Computed values

At the HSE06 level, Hf_Ba in Ba2CuO3 in Immm, orthorhombic (1 in 10) shows a DOS near E_F (about ±0.4 eV) of 0.114 states/eV per atom.
At the PET-OMat-S (machine-learned potential) level, a (101) slab of CaTaGe in P4/nmm, tetragonal (7.2 Å film) shows a surface energy of 1.45 J/m^2.
At the r²SCAN level, ordered Cd0.6Zn0.4Se in Cm, monoclinic shows a K_0 of 56 GPa.
At the HSE06+D3(BJ) level, a 2D sheet of Nb2CSe2 in P-3m1, trigonal (1 layer) shows a computed energy band gap of 0.00 eV.